Simulation summary

NbPd<sub>6</sub>Zn (P4/mmm) | r2SCAN | computed band gap 0.00 eV
C<sub>18</sub>H<sub>7</sub>F<sub>5</sub> (C2/c) | HSE06 | computed min. direct gap 2.54 eV | computed band gap including spin-orbit coupling 2.50 eV
ScFe<sub>2</sub>P<sub>2</sub> (I4/mmm) | r2SCAN | average volume of scandium atoms by Bader partitioning 10.3 Å^3 | average volume of iron atoms by Bader partitioning 10.9 Å^3 | average volume of phosphorus atoms by Bader partitioning 15.4 Å^3
Hf6CuBi2 (P-62m) | r2SCAN | absorption cross section per unit volume of a small sphere in water from 400 to 700 nm 14 μm²/μm³ | absorption cross section per unit volume of a small sphere in water from 700 to 1350 nm 4.8 μm²/μm³
half-Heusler YAuSn | r2SCAN | electron occupation of the 4d subshell per yttrium atom 2.1 | centroid of the occupied Y 4d PDOS (E<sub>VBM</sub> = 0) -2.82 eV | electron occupation of the 5d subshell per gold atom 9.5 | centroid of the occupied Au 5d PDOS (E<sub>VBM</sub> = 0) -5.54 eV | electron occupation of the 5s subshell per tin atom 1.4 | centroid of the occupied Sn 5s PDOS (E<sub>VBM</sub> = 0) -7.72 eV
CaPd<sub>3</sub>Cu<sub>8</sub> (P3m1) | r2SCAN | electron occupation of the 4d subshell per palladium atom 9.5 | normalized first moment of the occupied Pd 4d projected density of states about E<sub>F</sub> -2.53 eV | electron occupation of the 3d subshell per copper atom 9.8 | normalized first moment of the occupied Cu 3d projected density of states about E<sub>F</sub> -2.89 eV
SrSnGe (P6<sub>3</sub>/mmc), Sn-119 Mossbauer data | r2SCAN | Sn Mössbauer isomer shift with respect to CaSnO<sub>3</sub> or SnO<sub>2</sub> 2.05 mm/s | quadrupolar splitting for Sn 0.84 mm/s | EFG V<sub>zz</sub> (Sn) -10.2 ×10²¹ V/m² | Sn-site field-gradient asymmetry parameter 0.00
Hf2Ni3Al (P63/mmc) | r2SCAN | average volume of hafnium atoms by Bader partitioning 14.2 Å^3 | average volume of nickel atoms by Bader partitioning 16.1 Å^3 | average volume of aluminum atoms by Bader partitioning 8.3 Å^3
LaMg<sub>11</sub>Cu (C2/m) | r2SCAN | magnitude of the Cu quadrupole coupling constant 7.59 MHz | highest ν<sub>NQR</sub>(Cu) 3.82 MHz
LiAcIr<sub>2</sub>Ga<sub>2</sub> (P-3m1) | r2SCAN | computed band gap including spin-orbit coupling 0.00 eV
WPt<sub>2</sub>Ge<sub>3</sub> (Pmc2<sub>1</sub>) | r2SCAN | ΔH<sub>f</sub> -0.26 eV atom⁻¹
C<sub>18</sub>H<sub>16</sub>O<sub>2</sub> (P2<sub>1</sub>/c) | r²SCAN+rVV10 | m<sub>h</sub> at 5° to [001] 1.6 m_0 | effective hole mass parallel to b 13 m_0 | effective mass of holes at 5° to the bc-plane normal 31 m_0